TaNbMo6 (space group P4/mmm) / PET-OMat-S (machine-learned potential) / formation enthalpy: -0.09 eV atom⁻¹
Au2AlGaS4 (space group I-4) / AM05 / formation enthalpy: -0.42 eV atom⁻¹
BaSr3Ca2O6 (space group C2/m) / vdW-DF-cx (remark: doubtful: it includes the strain energy of another functional's geometry) / formation enthalpy: -2.94 eV atom⁻¹
HfTaN2 (space group P63/mmc) / PBEsol+SOC (remark: doubtful: it includes the strain energy of another functional's geometry) / formation enthalpy: -1.54 eV atom⁻¹
Pt2AuCu5 (space group I4/mmm) / vdW-DF-cx (remark: doubtful: it includes the strain energy of another functional's geometry) / formation enthalpy: -0.10 eV atom⁻¹
KLuS2 (space group R-3m) / GGA-PBEsol / formation enthalpy: -1.88 eV atom⁻¹
HfZrSnSe6 (space group P312) / mBEEF (remark: doubtful: it includes the strain energy of another functional's geometry) / formation enthalpy: -1.00 eV atom⁻¹
HfSiGe2O8 (space group Cmmm) / r²SCAN / formation enthalpy: -2.47 eV atom⁻¹
ZnSiO3 (space group Pm-3m) / HSE / formation enthalpy: -1.83 eV atom⁻¹; vs lab value: ZnSiO3 (phase not stated): formation enthalpy = -1260 kJ/mol (298 K)
Be3ZnSe4 (space group P-43m) / PET-OMAD-S (machine-learned potential) / formation enthalpy: -0.76 eV atom⁻¹
Sb2Se3 (space group P21/m) / GGA-PBEsol / formation enthalpy: -0.23 eV atom⁻¹; vs lab value: Sb2Se3 (Pnma): formation enthalpy = -127.7 kJ/mol (298 K)
SnPbSi2O8 (space group Cmm2) / DFT-LDA / formation enthalpy: -2.25 eV atom⁻¹
CaMgLaAg (space group P4mm) / r²SCAN / formation enthalpy: -0.18 eV atom⁻¹
PdNiIn (space group P4/nmm) / r2SCAN-L / formation enthalpy: -0.21 eV atom⁻¹
Ti2HgIBr3 (space group Cm) / r²SCAN / formation enthalpy: -1.10 eV atom⁻¹
LaAu2ZnAl (space group I-4m2) / PBEsol+D3 / formation enthalpy: -0.65 eV atom⁻¹
Cd2Zn3S3Se2 (space group R3m) / DFT-LDA / formation enthalpy: -0.67 eV atom⁻¹
La2GdPb9 (space group P-3m1) / GGA-PBEsol / formation enthalpy: -0.46 eV atom⁻¹
Ba4Zn3AgGe4 (space group I-42m) / DFT-LDA (remark: doubtful: it includes the strain energy of another functional's geometry) / formation enthalpy: -0.47 eV atom⁻¹
SrAl2Te4 (space group I422) / AM05 (remark: doubtful: it includes the strain energy of another functional's geometry) / formation enthalpy: -0.78 eV atom⁻¹
NaKTl2Br4 (space group Cmmm) / r²SCAN / formation enthalpy: -1.50 eV atom⁻¹
magnesium metastannate (MgSnO3) (space group C2/m) / DFT-LDA (remark: doubtful: it includes the strain energy of another functional's geometry) / formation enthalpy: -2.37 eV atom⁻¹
Pt8B3C (space group P4/mmm) / SCAN (remark: doubtful: it includes the strain energy of another functional's geometry) / formation enthalpy: 0.08 eV atom⁻¹
AgIrS2 (space group P-3m1) / HSE / formation enthalpy: -0.34 eV atom⁻¹
Ga3Al2BN6 (space group P3m1) / PET-OMat-S (machine-learned potential) / formation enthalpy: -0.76 eV atom⁻¹
LuPd2Si2 (space group I4/mmm) / HSE (remark: doubtful: it includes the strain energy of another functional's geometry) / formation enthalpy: -1.01 eV atom⁻¹
LaTi2CoIr (space group Cmcm) / r2SCAN+rVV10 / formation enthalpy: -0.49 eV atom⁻¹
Cs2NaZnF6 (space group Fm-3m) / HSE / formation enthalpy: -2.37 eV atom⁻¹
Sc6TaVO2 (space group Fm-3m) / r2SCAN+rVV10 / formation enthalpy: -1.21 eV atom⁻¹
half-Heusler ZrPdGe (space group F-43m) / GGA-PBEsol / formation enthalpy: -0.82 eV atom⁻¹
GePtO4 (space group Cmmm) / r²SCAN / formation enthalpy: -1.21 eV atom⁻¹
NaInH4 (space group Cmcm) / r2SCAN+D3(BJ)-ATM / formation enthalpy: -0.04 eV atom⁻¹